Computed values

BCaLa23O48V7 (space group Pm); HSE; density 5.76 g/cm³; energy above competing phases 66 meV/atom
F12Sn3Sr (space group P-1); r²SCAN; density 3.98 g/cm³; cohesive energy 4.34 eV/atom
B4Co11Dy3 (space group P6/mmm); r²SCAN; density 9.28 g/cm³; energy above competing phases 36 meV/atom; states at Fermi level 0.64 per eV per atom
InMgO5P (space group Pnma); r2SCAN+rVV10; density 4.39 g/cm³; energy above competing phases 25 meV/atom; cohesive energy 5.30 eV/atom
Au5MgSr3 (space group Pmmn); r²SCAN; density 8.89 g/cm³; energy above competing phases 10 meV/atom; cohesive energy 3.45 eV/atom; states at Fermi level 0.32 per eV per atom
AuPdY3 (space group Pmc21); r²SCAN; density 7.64 g/cm³; cohesive energy 4.72 eV/atom; states at Fermi level 0.991 per eV per atom
MoS4W (space group P-6m2); r2SCAN+rVV10; density 6.25 g/cm³; energy above competing phases 1 meV/atom
AgNa2S4Sb (space group I-4); r2SCAN+rVV10; density 3.48 g/cm³; cohesive energy 3.22 eV/atom
B8HRe8 (space group P-6m2), no spin; r²SCAN; density 15.25 g/cm³; cohesive energy 6.87 eV/atom; states at Fermi level 0.229 per eV per atom
Au2Hf3N6Zr4 (space group I4mm); r²SCAN; density 10.78 g/cm³; energy above competing phases 189 meV/atom; cohesive energy 6.68 eV/atom; states at Fermi level 0.41 per eV per atom
Cd5HgLi12S12 (space group C2); r2SCAN+rVV10; density 3.51 g/cm³; energy above competing phases 21 meV/atom; cohesive energy 3.29 eV/atom
BiS4Ta2 (space group R32); r2SCAN+rVV10; density 8.03 g/cm³; energy above competing phases 38 meV/atom; cohesive energy 5.54 eV/atom; states at Fermi level 0.50 per eV per atom
MoO4Zn (space group I-4); r²SCAN; density 2.50 g/cm³; energy above competing phases 43 meV/atom; cohesive energy 5.02 eV/atom; vs measured: MoO4Zn (P-1): density 4.34 g/cm³
cubic sodium tungsten bronze (NaO3W); GGA-PBEsol; density 7.27 g/cm³; energy above competing phases -6 meV/atom; states at Fermi level 0.19 per eV per atom
B3CSc2 (space group P6/mmm); GGA-PBEsol; density 4.02 g/cm³; energy above competing phases -42 meV/atom; states at Fermi level 0.23 per eV per atom
B2Br4CdDy3FH8O2 (space group Pm); r2SCAN+rVV10; density 5.46 g/cm³; energy above competing phases 35 meV/atom
GdGe14NaO48Ti16 (space group R3); r2SCAN+U+rVV10; density 4.23 g/cm³; energy above competing phases 130 meV/atom
GeMoSi5W2 (space group Cmmm); r²SCAN; density 9.14 g/cm³; cohesive energy 5.70 eV/atom; states at Fermi level 0.07 per eV per atom
Mo14O76TeV14 (space group R3); r2SCAN+rVV10; density 3.85 g/cm³; energy above competing phases 129 meV/atom; cohesive energy 5.70 eV/atom
SnTe2 (space group P-3m1); rev-vdW-DF2; density 6.61 g/cm³; energy above competing phases 70 meV/atom; states at Fermi level 0.55 per eV per atom
Sr3RuO6 (space group P21/c); r²SCAN; density 5.25 g/cm³; energy above competing phases 25 meV/atom; cohesive energy 5.20 eV/atom; states at Fermi level 0.36 per eV per atom
NiPt3W2 (space group Pmmm); r²SCAN; density 19.34 g/cm³; energy above competing phases 18 meV/atom; cohesive energy 6.54 eV/atom; states at Fermi level 0.54 per eV per atom
Ir5Cu3Ga12 (space group P3m1), no spin; r²SCAN; density 10.59 g/cm³; cohesive energy 4.43 eV/atom; states at Fermi level 0.257 per eV per atom
Ruddlesden-Popper Fe2O6Sr3; r²SCAN; density 5.18 g/cm³; energy above competing phases -25 meV/atom; cohesive energy 5.41 eV/atom
Ba5F2O11Sc2Ti2 (space group I4/mmm); r²SCAN; density 5.68 g/cm³; cohesive energy 6.29 eV/atom
C3Cr4N (space group P-6m2); r²SCAN; density 6.62 g/cm³; energy above competing phases 105 meV/atom; cohesive energy 5.31 eV/atom; states at Fermi level 0.28 per eV per atom
AsRbTe2Y2 (space group P-3m1); r2SCAN+rVV10; density 5.13 g/cm³; energy above competing phases 36 meV/atom; cohesive energy 4.61 eV/atom
Cs3GdLu2O6 (space group P63/mcm); r²SCAN; density 7.66 g/cm³; energy above competing phases 5 meV/atom; cohesive energy 5.49 eV/atom
NaSc6N2 (space group P3); r²SCAN; density 2.88 g/cm³; energy above competing phases 74 meV/atom; cohesive energy 4.77 eV/atom; states at Fermi level 0.53 per eV per atom
OReTc3 (space group P-3m1); r²SCAN; density 12.20 g/cm³; energy above competing phases 42 meV/atom; cohesive energy 6.30 eV/atom; states at Fermi level 0.67 per eV per atom
Cu4In8LiRh3 (space group Pm-3m); r²SCAN; density 9.31 g/cm³; energy above competing phases 117 meV/atom; cohesive energy 3.49 eV/atom; states at Fermi level 0.30 per eV per atom
Ho2Pt (space group Pnma); GGA-PBEsol; density 12.35 g/cm³; states at Fermi level 0.91 per eV per atom